Simulation summary

W2PtAl5 in P4/mmm was studied in PBEsol, where its ρ_calc equals 9.631 g/cm³, its mean NN distance equals 2.714 Å, its unit-cell edge length a equals 3.838 Å, its unit cell dimension c equals 8.165 Å and its ⟨d_NN⟩ (Pt site, 12-fold coordination) equals 2.742 Å.

RuNiBi2 in P-3m1 was studied in PBEsol, where its mean density of states in a window of roughly ±0.2 eV centred on E_F equals 0.723 states/eV per atom.